DFT results

Compound & Space group & Method & Result \\
\hline
Y$_{4}$Cu$_{3}$Ag & Pmmm, no. 47 & r2SCAN & Bader partial charge averaged over Y sites 1.53 e; Bader partial charge averaged over Cu sites -1.52 e; Bader partial charge averaged over Ag sites -1.57 e \\
Li$_{2}$Fe$_{2}$NpO$_{6}$ & C2/m, no. 12 & r2SCAN+U & Bader partial charge averaged over Li sites 0.90 e; Bader partial charge averaged over Fe sites 1.50 e; Bader partial charge averaged over Np sites 2.74 e; Bader partial charge averaged over O sites -1.26 e \\
Na$_{2}$TiOS$_{2}$ & P2$_{1}$/c, no. 14 & r2SCAN & Bader partial charge averaged over Na sites 0.87 e; Bader partial charge averaged over Ti sites 2.00 e; Bader partial charge averaged over O sites -1.25 e; Bader partial charge averaged over S sites -1.25 e \\
Sc3AuC & I4/mcm & r2SCAN & Bader partial charge averaged over Sc sites 1.62 e; Bader partial charge averaged over Au sites -2.53 e; Bader partial charge averaged over C sites -2.33 e \\
La$_{6}$InBi$_{2}$Te$_{3}$ & C2/m, no. 12 & r2SCAN+rVV10 & Bader partial charge averaged over La sites 1.51 e; Bader partial charge averaged over In sites -1.72 e; Bader partial charge averaged over Bi sites -1.60 e; Bader partial charge averaged over Te sites -1.38 e \\
C$_{11}$H$_{16}$Cl$_{3}$N$_{3}$OV & P2$_{1}$, no. 4 & r2SCAN+rVV10 & Bader partial charge averaged over N sites -1.32 e; Bader partial charge averaged over H sites 0.17 e; Bader partial charge averaged over V sites 1.99 e; Bader partial charge averaged over C sites 0.20 e; Bader partial charge averaged over O sites -0.79 e; Bader partial charge averaged over Cl sites -0.68 e \\
RhPdBi$_{2}$ & P-3m1, no. 164 & r2SCAN & Bader partial charge averaged over Rh sites -0.50 e; Bader partial charge averaged over Pd sites -0.39 e; Bader partial charge averaged over Bi sites 0.44 e \\
CsPb$_{2}$InBr$_{8}$ & P-1, no. 2 & r2SCAN+rVV10 & Bader partial charge averaged over Cs sites 0.87 e; Bader partial charge averaged over Pb sites 1.20 e; Bader partial charge averaged over In sites 1.52 e; Bader partial charge averaged over Br sites -0.60 e \\
Nb$_{2}$Ni$_{2}$Sn & Cmmm, no. 65 & r2SCAN & Bader partial charge averaged over Nb sites 0.94 e; Bader partial charge averaged over Ni sites -0.71 e; Bader partial charge averaged over Sn sites -0.46 e \\
Sr$_{2}$CaPt$_{4}$Ge$_{3}$ & P-4m2, no. 115 & r2SCAN & Bader partial charge averaged over Sr sites 1.43 e; Bader partial charge averaged over Ca sites 1.30 e; Bader partial charge averaged over Pt sites -1.12 e; Bader partial charge averaged over Ge sites 0.11 e \\
Au$_{3}$Bi$_{2}$Sb$_{2}$ & C2/m, no. 12 & r2SCAN+rVV10 & Bader partial charge averaged over Au sites -0.59 e; Bader partial charge averaged over Bi sites 0.58 e; Bader partial charge averaged over Sb sites 0.31 e \\
Sr$_{3}$Ga$_{2}$Al$_{2}$ & C2/m, no. 12 & r2SCAN & Bader partial charge averaged over Sr sites 1.32 e; Bader partial charge averaged over Ga sites -1.49 e; Bader partial charge averaged over Al sites -0.49 e \\